| formula | space group | system | theory | compression modulus [GPa] | experiment |
|---|---|---|---|---|---|
| orthorhombic Br1 Cs1 I2 Sn1 | Imma, orthorhombic | ordered C2/m structure | MACE-MPA-0 (machine-learned potential) | 18 | - |
| ScAlAs2 | P3m1 | - | PET-OMat-S (machine-learned potential) | 57 | - |
| orthorhombic Al8 Co1 Cu1 Rh2 | Cmmm, orthorhombic | - | MACE-MPA-0 (machine-learned potential) | 125 | - |
| lonsdaleite Ge | - | - | CHGNet 0.3.0 (machine-learned potential) | 52 | Ge (diamond, Fd-3m): bulk modulus 75 GPa (single crystal, adiabatic) |
| SiWO4 | Cmmm | - | PET-MAD-S 1.6 (machine-learned potential) | 300 | - |
| rhombohedral Al1 In1 O3 | R3, rhombohedral | - | SevenNet-l3i5 (machine-learned potential) | 141 | - |
| rhombohedral Bi1 Fe2 O6 Ru1 | R3, rhombohedral | - | SevenNet-l3i5 (machine-learned potential) | 137 | - |
| monoclinic Ag2 Pd1 Sn1 | Pm, monoclinic | - | MACE-MPA-0 (machine-learned potential) | 78 | - |